DFT results

Crystal; Symmetry; System; Theory; Remark; Result
orthorhombic ordered Ga₀.₇₅In₀.₂₅N; Amm2, no. 38; -; DFT-PBEsol; -; "crystal density 6.380 g/cm3; mean nearest-neighbour distance 1.968 Å; a-axis length 3.261 Å; b lattice parameter 6.543 Å; c-axis length 9.271 Å; average In-site bond length (4 nearest neighbors) 2.103 Å"
WMo₃SSe₇; -; 2D sheet, biaxial in-plane strain ε = -2%; HSE06@PBE; doubtful; ionization energy 5.5 eV